At the r2SCAN+rVV10 on r2SCAN geometries level, one impact of a neutral 25 eV Ar atom on initially bare monoclinic HfO2(-111), after adding 5.3 HF per nm² (0 K slab, normal-incidence trajectory whose line lies 1.68 Å from H 0.8 Å under the top and 1.51 Å from O 1.7 Å under the top, taken at the projectile's force maximum) (remark: not checked against measurements; one trajectory, not a mean) shows a potential energy relative to the slab at rest and the projectile at infinity of 19.23 eV.

According to r2SCAN, one impact of a neutral 5 eV O atom on freestanding monolayer h-BN (incident along the normal, on a line that passes 0.71 Å from B at the top and 0.73 Å from N at the top, slab at 0 K, at the moment of the greatest force on the projectile) (remark: not checked against measurements; one trajectory, not a mean) has a potential energy relative to the slab at rest and the projectile at infinity of 1.89 eV.